First-principles data

1. Hf$_3$Nb$_3$C$_4$ in No. 156: r²SCAN volume 14.1 Å³/atom
2. B1 LiCl, +2.4% equibiaxial strain in (110), other strain components zero: HSE06@PBE computed smallest direct gap 7.513 eV; vs measured: unstrained LiCl (Fm-3m): band gap 9.33 eV
3. NaNiTe$_2$ in No. 15: PBE density of states within about 0.2 eV of the Fermi level 0.748 states/eV per atom, spin polarisation near the Fermi level -13.61 %, largest spin moment on one atom 0.171 μB
4. ScPb$_2$SbO$_6$ in No. 123, P = 8 GPa: PBE computed smallest direct gap 2.280 eV
5. GePb6C7 in R3m: optB88-vdW computed band gap 0.00 eV
6. SnPtS2Se2 in P3m1, -1.2% uniaxial strain along [1-100]: PBE+D3(BJ) energy relative to the unstrained cell 1.188 meV/atom, uniaxial stress, positive in tension -1.435 GPa
7. LiAgNb2O6 in R3, +2.4% biaxial strain in the (0001) plane: HSE06@PBE computed smallest direct gap 4.561 eV
8. Pb$_2$TiSnO$_6$ in No. 123: WC mean electron effective mass 0.29 m_e
9. WMoO6, sheet, -3% biaxial strain in its plane: HSE06 (remark: doubtful) ionization energy 8.89 eV
10. Ga2AlAs2Sb in P3m1: PBE lowest optical phonon at the zone centre (negative if imaginary) 43.19 cm⁻¹
11. Co2GeSi in P21: HSEsol computed band gap 0.00 eV
12. Pd$_3$Cu in No. 65, (001) in-plane biaxial strain of +0.8%: PET-OMAD-S (machine-learned potential) energy relative to the unstrained cell 1.457 meV/atom, mean in-plane stress, positive in tension 2.096 GPa